## bare tetragonal W2N(001), of the β-Mo2N type versus amorphous SiO2 with 4.1 OH per nm², initial uptake of RuO4 with no inhibitor, precursor at 10 Pa
transition-state theory on rev-vdW-DF2//r²SCAN+rVV10 (no better than guessing on published processes) results
remark: this method missed its lab check on sticking probabilities; first steps on ideal surfaces, not a film's selectivity; one patch of a glass that a learned potential made; the limits are for a further step that takes 1 s or no time; the slab has a lower form; this approach missed its lab check on selectivity; uptake on W2N(001) may be too high
lower limit of log10 of the uptake rate on W2N(001) over that on SiO2 (150 °C): 12.2
lower limit of log10 of the uptake rate on W2N(001) over that on SiO2 (250 °C): 10.7
lower limit of log10 of the uptake rate on W2N(001) over that on SiO2 (350 °C): 9.6
upper limit of log10 of the uptake rate on W2N(001) over that on SiO2 (150 °C): 24.7
upper limit of log10 of the uptake rate on W2N(001) over that on SiO2 (250 °C): 23.1
upper limit of log10 of the uptake rate on W2N(001) over that on SiO2 (350 °C): 21.9